Calculated properties

According to GGA-PBE, NbMoCN (space group P3m1) (+2.4% biaxial strain in the (0001) plane) has a lattice strain perpendicular to the (0001) planes of -1.150 %.